Q: What does r²SCAN ΔSCF on r²SCAN+rVV10 geometries give for a surface Ti atom (bonded to 4 O, and to F of the adsorbate; 0.8 Å below the adsorbate-free surface's top heavy atom) beside reacted MoF6 (split into F5Mo (on O and Ti) and F (on Ti)) on pristine anatase TiO₂(101) (adsorption density 0.86 nm⁻²) (remark: its lab check passed, but had no case like this; its calibration, in a metal, may not carry over; other products may be lower; less sure, as electrons probably drifted into a level that the hole pulls down; less sure for a transition metal in a compound)?
A: The core-level Ti 2p3/2 binding energy (from the vacuum level of the adsorbate-free surface, calibrated to one measured line) is 463.55 eV.

Q: What does transition-state theory on HSE06-D3(BJ)//r²SCAN+rVV10 give for the reaction O-H* + Ru(acac)2(CO)2 → O-Ru(acac)(CO)2* + Hacac (Ru(acac)2(CO)2 = bis(acetylacetonato)dicarbonylruthenium) at a full inhibitor layer of acetic acid (bound by AcOH + OH* → C2H3O2* + H2O; 3.4 per nm²) on amorphous SiO2 with 4.1 OH per nm² (1.45 nm² cell, gas at 10 Pa) (remark: not checked against measurements; crowded by its periodic images; from a constrained structure, not a true saddle; one patch of a glass that a learned potential made; other bonds change too; the slab has a lower form; with estimated vibrations)?
A: The log10 of the net rate per site in s⁻¹, ignoring competing reactions (150 °C) is -20.9, the log10 of the net rate per site in s⁻¹, ignoring competing reactions (250 °C) is -17.7 and the log10 of the net rate per site in s⁻¹, ignoring competing reactions (350 °C) is -15.5.

Task: estimate the HSE result for a water interstitial (H2O or 2 OH) in a-InGaZnO₄ (quench rate 3 K ps⁻¹) (remark: a learned potential made the glass; not checked against measurements, and a related check on crystals missed).
Answer: standard deviation over sites beside voids of the energy as two hydroxyls less that as the whole molecule 0.44 eV

Q: What does HSE give for the vacancy-Zr pair (VN–ZrAl) in wurtzite aluminium nitride (#186) (most stable geometry for each charge state) (remark: not checked against measurements)?
A: The lowest principal value of the elastic dipole (positive if it expands the crystal) (charge 0) is 4.8 eV, the middle principal value of the elastic dipole (positive if it expands the crystal) (charge 0) is 7.6 eV and the highest principal value of the elastic dipole (positive if it expands the crystal) (charge 0) is 12.8 eV.

Task: estimate the ωB97M-V//ωB97X-D3(BJ) result for the gas-phase dissociation MoOCl(OEt)⁻ → MoO(OEt) + Cl⁻ (remark: not checked against measurements).
Answer: dissociation energy at 0 K 2.36 eV

Task: estimate the transition-state theory on optB88-vdW//r²SCAN+rVV10 result for tetrakis(dimethylamido)molybdenum adsorbed on a full inhibitor layer of bis(dimethylamino)dimethylsilane (bound by SiMe2(NMe2)2 → SiC6H17N2* + ½ H2; 2.0 per nm²), less one molecule per cell, on bare (110) face of molybdenum (surface cell area 1.54 nm²) (remark: not checked against measurements; the inhibitors move aside, over an unknown barrier; with estimated vibrations).
Answer: Arrhenius activation energy of molecular desorption (250 °C) 1.66 eV, log10 of the rate constant of molecular desorption in s⁻¹ (150 °C) 2.5, log10 of the rate constant of molecular desorption in s⁻¹ (250 °C) 6.3 and log10 of the rate constant of molecular desorption in s⁻¹ (350 °C) 8.9

Q: What does r²SCAN give for Al at the Cu(111)/β-Si₃N₄(0001) coincidence interface (1 solute per 0.50 nm², 9:1 surface unit cell match, twist angle 0°, Si₃N₄ strain -0.3% and -0.3%) (remark: this method missed its lab check; an idealized interface, with no sites tried inside the Si3N4; may not be fully relaxed; the conductor would break within itself first; the fracture surfaces are metastable; includes a transfer of charge that parted faces wouldn't have)?
A: The Rice-Wang change in the work of separation per solute atom (negative if embrittling) (solute on the Si3N4 fracture surface) is 0.13 eV and the change in the work of separation per area (solute on the Si3N4 fracture surface) is 0.04 J/m².

Task: estimate the r²SCAN+rVV10//rev-vdW-DF2 result for N(CH₃)₂_ad → CH₃NCH₂_ad + H_ad on IrSi (011) (Si-terminated, axes b < a < c) (remark: the same calculation in rev-vdW-DF2 missed its lab check).
Answer: activation barrier from the adsorbed reactant 0.65 eV

Task: estimate the transition-state theory on CCSD(T)//PBE0-D3(BJ) result for the gas-phase reaction SiH3(CF3) → SiH2 + CHF3 (remark: not checked against measurements).
Answer: log10 of the high-pressure rate constant in s⁻¹ (200 °C) -19.9, log10 of the high-pressure rate constant in s⁻¹ (300 °C) -14.0 and log10 of the high-pressure rate constant in s⁻¹ (400 °C) -9.9

Q: What does PBE0-D3(BJ)//ωB97X-D3(BJ) give for gaseous Cu(O2CH)2 (name: bis(formato)copper) (remark: not checked against measurements; the double hybrid and the other functionals disagree)?
A: The vertical electron affinity is 1.32 eV, the adiabatic electron affinity (the anion is rearranged) is 2.74 eV and the anion vertical detachment energy (the anion is rearranged) is 4.09 eV.

Q: What does GGA-PBEsol give for lanthanum-doped wurtzite AlN (8.33% of cation sites) ((0001)-oriented film at -2% biaxial strain, single Al₄₄La₄N₄₈ special quasirandom structure, monodomain) (remark: not checked against measurements)?
A: The piezoelectric constant e33 is 1.25 C/m², the piezoelectric constant e31 is -0.71 C/m², the piezoelectric constant e15 is -0.62 C/m² and the piezoelectric constant e31,f of a clamped film is -1.11 C/m².

Task: estimate the r²SCAN+rVV10 result for an inhibitor layer of methoxytrimethylsilane (bound by SiMe3(OMe) + H* → SiC3H9* + CH4O) on a-HfO₂ with a surface OH coverage of 6.7 per nm² (in-plane cell area 1.19 nm², areal density of 0.8 molecules/nm²) (remark: one patch of a glass that a learned potential made).
Answer: highest occupied level of the slab (relative to vacuum) -5.71 eV and lowest unoccupied level of the slab (relative to vacuum) -1.42 eV

Q: What does rev-vdW-DF2 give for the SiH₃SiH₂ adsorbate on Rh(111) precovered with acetylacetonate (acac) at an areal density of 1.9 nm⁻² (1.57 nm² cell, acac: acetylacetonate) (remark: a bond is so stretched that an adsorbate may be little more than its pieces; an adsorbed state may be short-lived)?
A: The net Bader charge on the adsorbate is 1.56 e, the work function change on adsorption is -0.22 eV and the highest harmonic wavenumber of the adsorbate is 2121 cm-1.

Task: estimate the optB88-vdW//rev-vdW-DF2 result for the reaction Ni(acac)2* → Ni(CH3C(O)CC(CH3)O)(acac)* + H* on Al/Ni-terminated NiAl(110) precovered with 2.4 CH3 per nm² (1.64 nm² cell, acac: acetylacetonate) (remark: the same calculation in rev-vdW-DF2 missed its lab check on clean surfaces' barriers).
Answer: activation barrier from the adsorbed reactant 2.10 eV and energy of the transition state less that on the clean surface, both relative to the gas 0.10 eV

Q: What does CCSD(T)//ωB97X-D3(BJ) give for the gas-phase dissociative electron attachment e⁻ + SiMe2Br2 → SiMe2Br⁻ + Br (remark: not checked against measurements)?
A: The thermochemical threshold energy at 0 K is 2.42 eV.

Task: estimate the r²SCAN+rVV10 result for one Al atom on free-standing monolayer 1H-MoS₂ with one S vacancy in the top face, under 6% biaxial tensile strain (remark: this method missed its lab check).
Answer: binding energy (at its deepest site, against the free atom, positive if bound) 4.04 eV, energy relative to the free atom (at the transition state for passing through) -1.95 eV, energy relative to bulk Al (at its deepest site) -0.30 eV, energy relative to bulk Al (at the transition state for passing through) 1.78 eV, energy relative to an adatom on the pristine sheet (at its deepest site) -1.57 eV and energy relative to an adatom on the pristine sheet (at the transition state for passing through) 0.51 eV

Q: What does CCSD(T)//ωB97X-D3(BJ) give for the gas-phase dissociative electron attachment e⁻ + GeH2(iPr) → GeH2⁻ + iPr (remark: not checked against measurements)?
A: The thermochemical threshold energy at 0 K is 0.84 eV.

Q: What does ωB97M-V//ωB97X-D3(BJ) give for the gas-phase dissociative electron attachment e⁻ + CoH2F → CoH2 + F⁻ (remark: not checked against measurements; a ground state's spin is unsure; a species has a lower, rearranged form)?
A: The thermochemical threshold energy at 0 K is -0.08 eV.

Task: estimate the DD-PBE0 on r²SCAN geometries result for an extra Rh atom in amorphous SiO2 (charge +1, mean over cells) (remark: the same calculation in r2SCAN missed its lab check; a learned potential made the glass).
Answer: barrier to migrate 10 Å from its lowest site 0.60 eV

Q: What does LAK give for Pt₂LaB (#180) (geometry optimized at the r²SCAN level)?
A: The product ρλ of resistivity and mean free path (constant mean free path, along a) is 35.3 ×10⁻¹⁶ Ω m², the product ρλ of resistivity and mean free path (constant mean free path, along c) is 22.3 ×10⁻¹⁶ Ω m² and the product ρλ of resistivity and mean free path (constant mean free path, from the conductivity's mean over directions) is 29.6 ×10⁻¹⁶ Ω m².

Q: What does HSE06 at r²SCAN's lattice give for a C dopant on an Al site (CAl) in sapphire (aluminum(III) oxide) (C3 geometry, q = -1) (remark: further local modes may be missing)?
A: The mean distance from C to 3 O neighbours (for the defect's C) is 1.482 Å.

Task: estimate the HISS result for H interstitial in amorphous In-Ga-Zn-O (In:Ga:Zn = 2:2:1) (simulation cell of 168 atoms, sample ID 1, Fermi level at the conduction band bottom, energies vs. ½H₂) (remark: a learned potential made the glass; the activation energy is too high, to judge by measurements).
Answer: lowest formation energy plus long-range migration barrier (charge +1) 0.64 eV

Task: estimate the HSE result for interstitial O in amorphous In-Ga-Zn oxide (In:Ga:Zn = 10:1:1) (mean over sites) (remark: a learned potential made the glass; not checked against measurements, and a related check on crystals missed).
Answer: transition level above valence band (0/-2) 1.48 eV

Task: estimate the PBE0-D4//rev-vdW-DF2 result for solid Ga2(C11H24Te2)Cl6 (C11H24Te2 has SMILES CC(C)(C)[Te]CCC[Te]C(C)(C)C) (molecular crystal, space group P-1, 2 formula units per primitive cell) (remark: the same calculation in rev-vdW-DF2 missed its lab check on differences between like compounds).
Answer: static sublimation energy (no vibrations) 190.5 kJ/mol, sublimation enthalpy at 298 K 185.0 kJ/mol and D4 dispersion part of the static sublimation energy 157.7 kJ/mol